DFT results

Crystal  Space group  Case  Method  Remark  Result  lab value
GeSiN2O  Cm, #8  neutral vacant oxygen site, 35-atom supercell, -1.5% in-plane biaxial strain, (001)-oriented in the ordered crystal's frame  PBE0+D3(BJ)-ATM  -  calculated widest gap near the Fermi level 5.700 eV; calculated gap between filled and empty levels 5.700 eV  -
TaNbC2 (110)  P4/mmm, #123  film 8.9 angstroms in thickness  r2SCAN meta-GGA  -  work function 3.49 eV  -
In2PSb (11-20)  P3m1, #156  film 4.4 angstroms in thickness  DFT (PBEsol)  -  surface energy 0.37 J/m²  -
GaPO4  I-4  -  DFT (PBE)  doubtful: it includes the strain energy of another functional's geometry  energy of formation -1.93 eV per atom  GaPO4 (trigonal, P3121): formation enthalpy -1413 kJ/mol
SiGe3  P-4m2, #115  -  DFT-LDA  -  volume 21.2 Å³ per atom  -
TiS2  P-3m1, #164  nanosheet, 5-layer-thick film  PBE+D3(BJ)  -  work function 5.83 eV  -
SnO2 (100)  I4/m, #87  film 5.3 angstroms in thickness  DFT (PBEsol)  -  surface energy 0.96 J/m²  -
ZrSSe  C2/m, #12  nitrogen dopant on a sulfur site, dopant: N, 25%  PBE+D3(BJ)  -  lattice constant a 13.72 Å; lattice constant b 3.657 Å; lattice constant c 6.407 Å; mean distance from the doped site to its 3 nearest neighbours 2.058 Å; change in volume per atom -2.994 %  -
delta-WN  P-6m2, #187  -  DFT-LDA  -  density of states within about 0.2 eV of the Fermi level 0.479 states/eV per atom; mean Fermi velocity 7.486 10⁵ m/s  -
BaAg2Se2  I4/mmm, #139  -  DFT (PBE)  -  lattice constant a 4.244 Å; lattice constant c 14.16 Å  -
GeBi2S2Te2  R3m, #160  nanosheet, 1L  r2SCAN+rVV10  doubtful  electron affinity 5.19 eV  -
WSSe  P3m1, #156  -  r2SCAN+D3(BJ)  -  lattice constant a 3.233 Å; lattice constant c 25.47 Å; density 8.498 g/cm³; mean distance to the nearest neighbour 2.449 Å; mean spacing of the layers 6.367 Å  -